Computed values

[EAM (force field)] Ni2Pd3PtFe2 (Amm2): atomic volume = 13.1 Å³/atom
[rVV10] GaB5N3P3 (Amm2): atomic volume = 15.4 Å³/atom
[LDA] Bi2GaIn (P3m1): formation energy from the elements = 0.04 eV per atom
[rev-vdW-DF2] AsBN2 (R3m): directionally averaged hole effective mass (harmonic mean) = 1.471 m₀
[GGA-PBEsol] Co3Fe5 (Im-3m), +1.6% biaxial strain in the (001) plane: atomic volume = 11.2 Å³/atom
[GGA-PBEsol] InGa2YN4 (P2/m): frequency of the lowest Γ-point optical mode (negative values denote imaginary frequencies) = 84.26 cm^-1
[GGA-PBEsol] NbP (I41md), -2.4% biaxial strain in the (100) plane: lattice constant c = 11.02 angstrom, ρ_calc = 6.802 g cm⁻³, average nearest-neighbour interatomic distance = 2.494 angstrom, distance from niobium to the closest atom in its first coordination shell = 2.481 angstrom, longest Nb bond length in the first coordination shell = 2.509 angstrom, ε⊥ (normal to the (100) plane) = 2.131 %; vs experiment: unstrained NbP (tetragonal, I41md): density 6.5 g/cm³ (298 K); unstrained NbP (β, I41md): a = 3.34, c = 11.408 Å
[optB88-vdW] WNbTe4 (P-6m2): density of states within about 0.2 eV of the Fermi energy = 0.573 states/eV per atom
[GGA-PBE] Pd10LaNa (P6/mmm): atomic volume = 18.7 Å³/atom
[MACE-MPA-0 (machine-learned potential)] MgCuZn2O4 (Cm): atomic volume = 12.2 Å³/atom
[GGA-PBEsol] Al3PAs2 (P3m1), at 2 GPa: theoretical band gap Eg = 1.21 eV
[HSE06] SiC (P63/mmc), on the lattice of GeC: theoretical band gap Eg = 1.11 eV; vs experiment: unstrained SiC (6H): band gap 3.03 eV (indirect; same value listed for 0 K and room temperature)